DD-RSH-CAM with spin-orbit coupling predicts that Zn2SnS4 (space group I-42m) has a computed minimum direct energy gap less the fundamental gap with the dielectric-dependent range-separated hybrid DD-RSH-CAM of 0.00 eV.